cubic Cs3Sb (Fm-3m) was studied in PET-OMat-S (machine-learned potential), where its mean atomic volume equals 51.0 Å^3/atom. Al2AsSb (P3m1) (+2% uniaxial strain along [0001]) was studied in PET-OMat-S+D3(BJ) (machine-learned potential), where its E_strained − E_unstrained equals 3.510 meV/atom and its uniaxial normal stress (compression negative) equals 2.181 GPa. 1T-hafnium diselenide (P-3m1) was studied in LDA, where its mean atomic volume equals 23.2 Å^3/atom. Within PBEsol, GaBBi2 (P3m1) is found to have a DOS within ~0.2 eV of E_F of 0.235 states/eV per atom and an average v_F of 4.296 10⁵ m/s. Within PBE, a 2D slab of ScInSb2Se6 (remark: doubtful) is found to have an E_vac − E_VBM of 5.40 eV. Ba3Zr2S4Te3 (I4mm) (at 2 GPa) was studied in PBE, where its lattice constant a equals 5.057 Å, its c-axis lattice parameter equals 28.89 Å, its crystallographic density D_x equals 4.968 g/cm^3, its average nearest-neighbor distance equals 2.756 Å, its shortest bond length from Zr to its first coordination sphere equals 2.342 Å and its longest Zr–X distance (X = first-shell neighbor) equals 2.723 Å. Within BLYP, Mn3Co3S8 (R-3m) is found to have a DOS within ~0.4 eV of E_F of 0.620 states/eV per atom, a near-E_F spin polarization of 13.40 % and a largest atomic spin magnetic moment of 2.749 μB. Fe3Co4Pt (I4/mmm) was studied in RPBE (remark: doubtful: it includes the strain energy of another functional's geometry), where its ΔH_f equals 0.03 eV atom⁻¹.